When K2ZnSb2Te5 in Pnma is calculated with HSEsol, the calculated Eg is 1.13 eV.
When Cu5Sc6VO13 in Pmm2 is calculated with r2SCAN+U, the calculated Eg is 0.00 eV.